First-principles data

With HISS, we obtain for O at an interstitial site near the interface between the MoS2 monolayer and its amorphous Al2O3 overlayer (2.1 Å into the amorphous Al2O3 from interface 1, bonded to 1 Al + 1 O at charge +2, bonded to 2 Al + 1 H at charge -2, Fermi level at the VBM of monolayer MoS2, against O2 molecules) (remark: one site in one model; not checked against measurements) a formation energy, charge state 0 of 1.32 eV.